Cs2AgBr7 (I4/mmm); r2SCAN+rVV10; VB1–VB2 splitting 0.83 eV
monoclinic Rb$_2$Sc$_2$Te$_6$U (No. 12); r2SCAN+rVV10; energy offset ΔE to the next same-spin valence band 0.21 eV
C7H6N4 (P21/c); r2SCAN+rVV10; energy above hull (E$_{hull}$) 297 meV atom⁻¹; cohesion energy 5.02 eV/atom; crystal density 1.49 g/cm3
orthorhombic AgCs$_2$NbS$_4$ (No. 70); r2SCAN+rVV10; electric field gradient V$_{zz}$ at Cs 2.20 ×10²¹ V/m²; η$_Q$(Cs) 0.24; Cs quadrupolar coupling constant C$_Q$ (absolute value) 0.182 MHz; position of the highest-frequency peak in the cesium NQR spectrum 0.039 MHz; electric field gradient V$_{zz}$ at Ag -5.00 ×10²¹ V/m²; η$_Q$(Ag) 0.19
monoclinic Ca$_2$MnO$_6$V (No. 11); r2SCAN+U shifted to the HSE06 gap; zero-frequency electronic refractive index 2.49; ε$_∞$ 6.21; refractive index at a wavelength of 589 nm 2.83; double refraction at long wavelengths 0.068; Δn at 589 nm 0.193; energy at which direct absorption first reaches 1 per micrometre 2.13 eV
AcOsSiH (P4/nmm); r²SCAN; theoretical E$_g$ 0.00 eV
Ba2Zn3Al (Cm); r²SCAN; single-crystal elastic constant C44 6.3 GPa; single-crystal elastic constant C55 16.3 GPa; single-crystal elastic constant C66 18.3 GPa; single-crystal elastic constant C15 -13.8 GPa; single-crystal elastic constant C25 11.9 GPa; single-crystal elastic constant C35 -4.7 GPa
AlPO4 (C2); r²SCAN; shear modulus 17.1 GPa; Young's modulus (Y) 34.1 GPa; Poisson coefficient 0.00; crystal density 2.09 g/cm3; bulk modulus (K) 10.7 GPa; elastic anisotropy index Aᵁ 2.4; vs experimental value: AlPO4 (P3121): density 2.57 g/cm³ (printed as specific gravity); AlPO4 (berlinite, P3121): shear modulus 33 GPa (single crystal, 298 K, isotropic average), bulk modulus 29.3 GPa (single crystal, 298 K, adiabatic); AlPO4 (α-quartz type, P3121): Poisson's ratio 0.09 (298 K, Hill average from single-crystal constants, ultrasonic pulse)
tetragonal AgIr$_2$Y$_5$ (No. 140); r²SCAN; yttrium 4d density of states at the Fermi energy per eV per yttrium atom 0.73; iridium 5d density of states at the Fermi energy per eV per iridium atom 0.19; silver 4d density of states at the Fermi energy per eV per silver atom 0.036
orthorhombic CoGa$_4$NiSc$_2$ (No. 38); r²SCAN; single-crystal elastic constant C44 40.3 GPa; single-crystal elastic constant C55 77.5 GPa; single-crystal elastic constant C66 105 GPa
Dy3Ga5O12 (Ia-3d); r²SCAN; distance between the nearest gallium and oxygen atoms 1.84 Å; distance between the nearest dysprosium and oxygen atoms 2.34 Å
rhombohedral Co$_2$Fe$_3$O$_{24}$P$_6$W (No. 146); HSE; theoretical minimum direct energy gap 2.02 eV